Computed values

## vanadium(IV) oxide (space group Fd-3m, #227)
HSE06 results
formation energy: -2.51 eV per atom
experimental value: V2O4 (P21/c): formation enthalpy = -342 kcal/mol (298 K)

## RhFeLa$_2$Te$_6$ (space group Cmcm, #63)
r2SCAN+rVV10 results
formation energy: -1.01 eV per atom

## Cr$_7$Lu$_2$N$_9$ (space group C2/m, #12)
HSE06 results
formation energy: -0.97 eV per atom

## VRuAlO$_5$ (space group P2/c, #13)
r2SCAN+U results
formation energy: -2.30 eV per atom

## BeCd$_2$O$_3$ (space group P6$_3$/mcm, #193)
r2SCAN results
formation energy: -1.68 eV per atom

## Ba$_{11}$Ir$_3$O$_{22}$ (space group C222$_1$, #20)
r2SCAN results
formation energy: -2.20 eV per atom

## GaV$_5$TiSb (space group Pmm2, #25)
r2SCAN results
formation energy: -0.24 eV per atom

## Cs2ErGaBr6 (space group P21/c)
r2SCAN+rVV10 results
formation energy: -1.82 eV per atom

## MoGaYO$_6$ (space group P-31c, #163)
r2SCAN results
formation energy: -2.57 eV per atom

## Al$_2$Cr$_3$C (space group P4$_1$32, #213)
r2SCAN results
formation energy: -0.07 eV per atom

## Al$_3$Rh$_4$Ti (space group P4/mmm, #123)
r2SCAN results
formation energy: -1.11 eV per atom

## Fe$_2$K$_2$Cl$_7$ (space group Imma, #74)
r2SCAN+U+rVV10 results
formation energy: -1.53 eV per atom

## Re$_3$CN (space group R3m, #160)
r2SCAN results
formation energy: 0.06 eV per atom

## WHfN$_3$ (space group C2/m, #12), NM calculation
r2SCAN results
formation energy: -1.03 eV per atom

## HgCeRbO$_3$ (space group Pmmn, #59)
r2SCAN results
formation energy: -2.28 eV per atom

## MoFe$_2$O$_6$ (space group Cm, #8)
r2SCAN+U results
formation energy: -1.69 eV per atom

## barium cuprate (space group C2, #5)
HSE06+D3 results
formation energy: -1.48 eV per atom

## AlCr$_2$TaC$_2$ (space group P6$_3$/mmc, #194)
r2SCAN results
formation energy: -0.32 eV per atom

## GaInS (space group P-3m1, #164)
r2SCAN+rVV10 results
formation energy: -0.51 eV per atom

## Zn2Ga2O5 (space group P-1)
r2SCAN results
formation energy: -1.87 eV per atom

## Sc$_2$Sr$_2$O$_5$ (space group Pmma, #51)
r2SCAN results
formation energy: -3.41 eV per atom

## MoYb$_2$N$_4$ (space group I4/mmm, #139)
r2SCAN results
formation energy: -0.89 eV per atom

## Cu$_3$Sb$_2$ (space group P-3, #147)
r2SCAN+rVV10 results
formation energy: 0.10 eV per atom

## BeGa2SiN4 (space group C2221)
r2SCAN results
formation energy: -0.96 eV per atom